{"compound": "orthorhombic B3P2Sb", "space_group": "Imm2", "system": "uniaxial strain ε = +1.2% along [100]", "method": "r²SCAN", "E(ε) − E(0) [meV/atom]": 1.866, "uniaxial stress σ (positive in tension) [GPa]": 3.738}